Formula	Space group	System	Functional	Lowest optical phonon at the zone centre (negative if imaginary) [cm⁻¹]	Mean electronic relative permittivity	Long-wavelength refractive index (mean over directions)
GaNaSe₂O₈	C2/m, monoclinic	in the unit cell of AgGaSe₂O₈	PBEsol	65.24	3.057	1.748